When MgCl2(0001) (P-3m1) with a HfTe3(001) (P21/m) overlayer is calculated with r²SCAN+rVV10 with HSE06 band edges (remark: this method failed a lab check: a barrier's change between two metals on one substrate), the ΦBn is 3.01 eV and the ΦBp is 3.99 eV.

We ran r²SCAN with HSE06 band edges on GaAs(001) covered by Lu (remark: this method failed a lab check: a barrier's change between two contacts on one III–V crystal; this method failed a lab check: a barrier's change between two nitrides or other such compounds on Si or Ge) and found that its ΦBn is 0.119 eV and its ΦBp is 1.11 eV.

When Fm-3m Pd(100) on P-42m AgIn5Se8(001) is calculated with r²SCAN+rVV10 with HSE06 band edges (remark: this method failed a lab check: a barrier's change between two metals on one substrate), the ΦBn is 0.454 eV and the ΦBp is 0.727 eV.

We ran r²SCAN+rVV10 with HSE06 band edges on the interface between Rh(001) and X1 oxyorthosilicate-structured La2SiO5(−101) and found that its ΦBn is 3.07 eV.

When the AuIn2(111)/ML MoSi2N4 contact is calculated with r²SCAN+rVV10 with HSE06 band edges (remark: this method failed a lab check: a barrier's change between two contacts, against spectra), the ΦBn is 0.243 eV and the ΦBp is 2.13 eV.

We ran r²SCAN+rVV10 with HSE06 band edges on Pa-3 PdAs2(100) on Fm-3m NaBr(100) (remark: this method failed a lab check: a barrier's change between two metals on one substrate) and found that its ΦBn is 3.32 eV and its ΦBp is 2.02 eV.

When CuBS2(110) (I-42d) with a Be(10-10) (P63/mmc) overlayer is calculated with r²SCAN+rVV10 with HSE06 band edges (remark: this method failed a lab check: a barrier's change between two metals on one substrate), the ΦBn is 1.08 eV and the ΦBp is 1.65 eV.

We ran r²SCAN+rVV10 with HSE06 band edges on AlInN2(010) (Pmc21) [wurtzite (10-10)] with an Y3Ge4(001) (Cmcm) overlayer (remark: this method failed a lab check: a barrier's change between two metals on one substrate) and found that its ΦBn is 0.505 eV and its ΦBp is 2.01 eV.

We ran r²SCAN with HSE06 band edges on LaSi on AlGaAs2(001) (remark: this method failed a lab check: a barrier's change between two contacts on one III–V crystal; this method failed a lab check: a barrier's change between two nitrides or other such compounds on Si or Ge) and found that its ΦBn is 0.505 eV and its ΦBp is 1.23 eV.

We ran r²SCAN+rVV10 with HSE06 band edges on the interface between Ni(001) and rhombohedral trifluoride-structured AlF3(11−20) and found that its ΦBn is 3.00 eV.

We ran r²SCAN+rVV10 with HSE06 band edges on ZnS(100) (F-43m) with a Ta2C(0001) (P-3m1) overlayer, fit 2 (remark: this method failed a lab check: a barrier's change between two metals on one substrate) and found that its ΦBn is 0.890 eV and its ΦBp is 2.51 eV.

When CdCN2(01-12) (R-3m) with a ScNi2(100) (Fd-3m) overlayer is calculated with r²SCAN+rVV10 with HSE06 band edges (remark: this method failed a lab check: a barrier's change between two metals on one substrate), the ΦBn is 1.76 eV and the ΦBp is 1.84 eV.